formula  space group  case  theory  density of states within about 0.4 eV of the Fermi level [states/eV per atom]
Ti2Ir6B  P4/mmm  Pd substituting for Ir (13-fold site), 1 in 24  optB88-vdW  0.405
Si2CGe  Cm  -  DFT (LDA)  0.126
AgWSr2O6  C2/m  neutral H_i center, 30-atom cell  DFT-r2SCAN  0.200
Al2Zr2Hf2C5  Cm  -  HSE03  0.279